Simulation summary

## Na3LuBr6 (C2)
r2SCAN+rVV10 results
net moment: 0.0 μB per atom